MnAu2Ga in Fm-3m was studied in MACE-MPA-0 (machine-learned potential), where its bulk modulus equals 118 GPa.